Simulation summary

* Al1 As1 H1 Na1 (P6_3mc, hexagonal), under uniaxial strain of +1% in the [11-20] direction: GGA-PBEsol volume 18.5 Å³ per atom
* SrAu2GaSn (Imm2): PET-MAD-S 1.6 (machine-learned potential) shear modulus (Hill average) 23.15 GPa, Young's modulus (Hill average) 62.09 GPa, Poisson's ratio (Hill average) 0.341, longitudinal speed of sound in a polycrystal 3.155 km/s, transverse speed of sound in a polycrystal 1.550 km/s, elastic Debye temperature 182.0 K
* Al1 As3 Ga2 (I-4m2, tetragonal), under an applied pressure of 1.5 GPa: GFN1-xTB (tight binding) volume 22.7 Å³ per atom
* Cu2 Hf1 Rb2 S4 (C222, orthorhombic): GGA-PBEsol (remark: doubtful) hole mass (harmonic mean over directions) 1.907 m_e